| Formula | Space group | Case | Functional | Coherence fraction κ_C/κ_L at 300 K (MLIP, BTE) [%] | Fraction of the scattering of heat-carrying phonons arising from four-phonon (4ph) processes at 300 K in a Boltzmann transport calculation with a machine learning interatomic potential (MLIP) [%] | κ-weighted median phonon MFP (MLIP, BTE, 300 K) [nm] | MLIP lattice thermal conductivity in the a direction at 300 K from the phonon BTE [W/(m·K)] | Lattice thermal conductivity along the b axis at 300 K from the Boltzmann transport equation with a machine-learning potential [W/(m·K)] | Lattice thermal conductivity κ_L in the c direction at 300 K from the phonon BTE with a machine learning interatomic potential [W/(m·K)] | expt. |
|---|---|---|---|---|---|---|---|---|---|---|
| CuBS2 | I-42d | temperature: 300 | Boltzmann equation in PET-MAD, on a structure that the potential relaxed and DFT didn't | 2.43 | 10.2 | 164.1 | 9.82 | 9.82 | 11.67 | - |
| orthorhombic Cs2K2CuCdSnAs | Pmma | temperature: 300 | Boltzmann equation in PET-MAD, on a structure that the potential relaxed and DFT didn't | 25.23 | 14.3 | 5.3 | 0.62 | 0.49 | 0.39 | - |
| tetragonal Rb2WMoSb2O12 | P41 | temperature: 300 | Boltzmann equation in PET-MAD, on a structure that the potential relaxed and DFT didn't | 55.00 | 6.0 | 2.3 | 1.20 | 1.20 | 1.38 | - |
| rhombohedral NaZnVO4 | R-3 | temperature: 300 | Boltzmann equation in PET-MAD, on a structure that the potential relaxed and DFT didn't | 59.41 | 34.8 | 2.2 | 0.91 | 0.91 | 0.92 | - |
| HfSe3 | P21/m | temperature: 300 | Boltzmann equation in PET-MAD, on a structure that the potential relaxed and DFT didn't | 2.76 | 11.2 | 36.2 | 3.40 | 7.06 | 0.41 | - |
| rhombohedral KAg3Sn4Si6As12 | R3m | temperature: 300 | Boltzmann equation in PET-MAD, on a structure that the potential relaxed and DFT didn't | 11.16 | 5.6 | 41.6 | 1.51 | 1.51 | 1.45 | - |
| cubic Ag2PbHf3S8 | P4332 | temperature: 300 | Boltzmann equation in PET-MAD, on a structure that the potential relaxed and DFT didn't | 21.43 | 9.0 | 85.0 | 1.20 | 1.20 | 1.20 | - |
| rhombohedral Sc6WO12 | R-3 | temperature: 300 | Boltzmann equation in PET-MAD, on a structure that the potential relaxed and DFT didn't | 25.86 | 12.2 | 4.7 | 2.51 | 2.51 | 2.53 | - |
| KNaAl4Ge2As2 | P-3m1 | temperature: 300 | Boltzmann equation in PET-MAD, on a structure that the potential relaxed and DFT didn't | 2.20 | 12.6 | 27.2 | 7.09 | 7.09 | 1.68 | - |
| tetragonal Zn2SnAs2I2 | P-4m2 | temperature: 300 | Boltzmann equation in PET-MAD, on a structure that the potential relaxed and DFT didn't | 1.42 | 17.8 | 46.3 | 7.09 | 7.09 | 0.41 | - |
| hexagonal zinc(II) oxide | P63mc | temperature: 300 | Boltzmann equation in PET-MAD, on a structure that the potential relaxed and DFT didn't | 0.24 | 14.3 | 135.3 | 50.01 | 50.01 | 63.33 | ZnO (wurtzite, P63mc): thermal conductivity = 60 W/(m K) (in the basal plane), thermal conductivity = 69 W/(m K) (along c) |
| Cd2SnP2Se | I-4m2 | temperature: 300 | Boltzmann equation in PET-MAD, on a structure that the potential relaxed and DFT didn't | 0.58 | 18.3 | 172.7 | 10.59 | 10.59 | 6.22 | - |
| SnIr2Se3 | P21 | temperature: 300 | Boltzmann equation in PET-MAD, on a structure that the potential relaxed and DFT didn't | 1.18 | 2.8 | 75.3 | 9.17 | 8.59 | 9.36 | - |
| tetragonal Be2SnGeP4 | P-4m2 | temperature: 300 | Boltzmann equation in PET-MAD, on a structure that the potential relaxed and DFT didn't | 0.22 | 6.3 | 155.8 | 54.50 | 54.50 | 25.88 | - |
| rhombohedral MgHfN2 | R-3m | temperature: 300 | Boltzmann equation in PET-MAD, on a structure that the potential relaxed and DFT didn't | 1.33 | 6.2 | 50.4 | 20.53 | 20.53 | 13.71 | - |
| tetragonal Cd2SiS4 | I-4 | temperature: 300 | Boltzmann equation in PET-MAD, on a structure that the potential relaxed and DFT didn't | 1.51 | 9.6 | 121.2 | 4.80 | 4.80 | 3.56 | - |
| rhombohedral KVO2 | R-3m | temperature: 300 | Boltzmann equation in PET-OMat, on a structure that the potential relaxed and DFT didn't | 6.22 | 7.3 | 5.4 | 5.90 | 5.90 | 4.66 | - |
| tetragonal CdInAlSiSb4 | I-4 | temperature: 300 | Boltzmann equation in PET-MAD, on a structure that the potential relaxed and DFT didn't | 0.58 | 13.8 | 334.2 | 10.06 | 10.06 | 8.35 | - |
| cubic bismuth orthosilicate | I-43d | temperature: 300 | Boltzmann equation in PET-MAD, on a structure that the potential relaxed and DFT didn't | 17.56 | 13.4 | 58.4 | 2.35 | 2.35 | 2.35 | thermal conductivity = 2.82 W/(m K) (ceramic, tape sintered at 900 C) |
| orthorhombic Be7SiN6 | Pmm2 | temperature: 300 | Boltzmann equation in PET-MAD, on a structure that the potential relaxed and DFT didn't | 1.99 | 4.6 | 40.2 | 51.77 | 24.44 | 32.06 | - |
| monoclinic Al2SnO5 | C2/m | temperature: 300, grain: 20 | Boltzmann equation in PET-MAD, on a structure that the potential relaxed and DFT didn't | 3.10 | 3.9 | 32.6 | 6.90 | 15.65 | 11.76 | - |
| HgIn2Te4 | R3 | temperature: 300 | Boltzmann equation in PET-MAD, on a structure that the potential relaxed and DFT didn't | 6.86 | 15.3 | 77.9 | 0.91 | 0.91 | 1.10 | - |
| Be4TeSe3 | R3m | temperature: 300, grain: 20 | Boltzmann equation in PET-MAD, on a structure that the potential relaxed and DFT didn't | 0.20 | 7.0 | 107.1 | 54.03 | 54.03 | 30.71 | - |
| monoclinic SrFe2O4 | P21 | temperature: 300 | Boltzmann equation in PET-OMat, on a structure that the potential relaxed and DFT didn't | 34.37 | 12.3 | 15.4 | 1.39 | 1.14 | 1.47 | - |
| YBO3 | C2/c | temperature: 300 | Boltzmann equation in PET-MAD, on a structure that the potential relaxed and DFT didn't | 6.72 | 3.5 | 51.1 | 5.80 | 6.08 | 6.99 | - |
| rhombohedral ZrCoCuCdSb2 | R3m | temperature: 300 | Boltzmann equation in PET-MAD, on a structure that the potential relaxed and DFT didn't | 6.15 | 7.7 | 21.8 | 2.19 | 2.19 | 1.74 | - |
| rhombohedral tin(II) metaphosphate | R-3 | temperature: 300, grain: 20 | Boltzmann equation in PET-MAD, on a structure that the potential relaxed and DFT didn't | 1.52 | 9.2 | 47.7 | 12.98 | 12.98 | 13.55 | - |
| GdAlTeO6 | P312 | temperature: 300 | Boltzmann equation in PET-OMat, on a structure that the potential relaxed and DFT didn't | 2.03 | 3.8 | 35.8 | 8.62 | 8.62 | 7.08 | - |
| 2H-copper indium oxide | - | temperature: 300, grain: 50 | Boltzmann equation in PET-MAD, on a structure that the potential relaxed and DFT didn't | 0.91 | 8.3 | 88.6 | 15.39 | 15.39 | 26.38 | - |
| NaNi3CoO8 | R-3m | temperature: 300 | Boltzmann equation in PET-MAD, on a structure that the potential relaxed and DFT didn't | 1.22 | 3.5 | 71.7 | 27.36 | 27.36 | 22.57 | - |
| GdYO2H2 | P-4m2 | temperature: 300 | Boltzmann equation in PET-OMat, on a structure that the potential relaxed and DFT didn't | 0.67 | 4.7 | 149.1 | 18.72 | 18.72 | 15.99 | - |
| orthorhombic K3InSb2 | Ibam | temperature: 300 | Boltzmann equation in PET-MAD, on a structure that the potential relaxed and DFT didn't | 21.00 | 16.0 | 8.6 | 0.59 | 0.44 | 0.62 | - |